Computed values

## C12H13BrO3 in P2_1, monoclinic
r2SCAN+rVV10 results
elastic tensor component C44: 12.9 GPa
elastic tensor component C55: 6.5 GPa
elastic tensor component C66: 11.8 GPa
elastic tensor component C15: 0.3 GPa
elastic tensor component C25: 3.4 GPa
elastic tensor component C35: -0.3 GPa

## Al8Au3Y3 in C2/m, monoclinic
r2SCAN meta-GGA results
elastic tensor component C46: -1.9 GPa

## CdBi2 in Pnnm
r2SCAN+rVV10 results
remark: elastically unstable
elastic tensor component C11: 60.1 GPa
elastic tensor component C12: 52.8 GPa
elastic tensor component C13: 30.8 GPa
elastic tensor component C22: 72.0 GPa
elastic tensor component C23: 34.1 GPa
elastic tensor component C33: 83.8 GPa

## β-disodium diuranate
r2SCAN meta-GGA results
elastic tensor component C11: 81.7 GPa
elastic tensor component C12: 39.5 GPa
elastic tensor component C13: 44.2 GPa
elastic tensor component C22: 160 GPa
elastic tensor component C23: 77.7 GPa
elastic tensor component C33: 184 GPa